Calculated properties

## Ru3IrCu2Al6 (P4mm), neutral Cu-on-Ir antisite, 48-atom cell, from the pure elements
r2SCAN meta-GGA results
defect formation energy: 1.61 eV

## HfSb (P2_13, No. 198)
DFT-LDA results
density of states within about 0.4 eV of the Fermi level: 0.395 states/eV per atom

## BeZn4Te5 (I-4, No. 82)
r2SCAN meta-GGA results
volume: 27.3 Å³ per atom

## Sr3VN3 (Cmcm), neutral N vacancy (site 1 of 2), 28-atom cell, from the pure elements
BLYP results
remark: doubtful: it includes the strain energy of another functional's geometry
defect formation energy: 3.82 eV

## Cu2CdGeS3Te (Cm, No. 8), palladium at the copper position, 1/8 substitution
r2SCAN+rVV10 results
remark: doubtful: it includes the strain energy of another functional's geometry
substitution energy: 0.74 eV

## Mg4STe3 (Pmm2, No. 25), neutral tellurium-on-sulfur antisite, supercell size: 32 atoms, reference: pure elements
r2SCAN+D3(BJ)-ATM+SOC results
remark: doubtful: it includes the strain energy of another functional's geometry
defect formation energy: 1.12 eV

## SrPd4Si (Pmma, No. 51), yttrium at the strontium position, 1/4 substitution
GGA-PBEsol results
density of states within about 0.4 eV of the Fermi level: 0.335 states/eV per atom

## Y3Ag2In(110) slab (P4/mmm, No. 123), thickness t = 7.6 Å
r2SCAN meta-GGA results
theoretical band gap: 0.00 eV